Calculated properties

interstitial In near a-SiO₂ on a-InGaZnO₄, model 2, 3.7 Å into the amorphous SiO2 from interface 2, bonded to 4 O at charge +3, bonded to 1 O at charge +1
functional: TASK
remark: one site in one model; shallow levels aren't counted; includes a wider rearrangement of the stack
equilibrium trap charge state with E_F at E_v of a-InGaZnO₄: 3 e
charge state of lowest formation energy at the conduction band minimum of amorphous InGaZnO₄: 1 e